crystal	space group	functional	remark	electron effective mass [m_e]
Pb2SnHf3O9	Cmmm	LDA	doubtful	0.26
KLiSe	P4/nmm	HSE06	-	0.28